According to LDA, SbPO2F6 (space group P-1) has a computed smallest direct gap of 4.674 eV.

At the vdW-DF level, tetragonal Rb₂Mg₂SbBi (space group P4mm) shows a volume of 37.1 Å³ per atom.

According to DD-r²SCANH, rhombohedral SnBiTe₃ (space group R-3) has a computed smallest direct gap of 0.669 eV.

At the r²SCAN level, rhombohedral TaZrC₂ (space group R3m) shows a resistivity at 300 K of 63.1 μΩ cm.